DFT results

Crystal; Symmetry; Method; Figure of merit zT at 900 K and optimal electron doping, with κl scaled from its 300 K value
TlCuHfS3; Pnma; derived from AMSET without the carriers' screening of phonons (r2SCAN's bands fitted to HSE06's, with spin-orbit coupling), and from the phonons' Boltzmann equation (r2SCAN); 1.02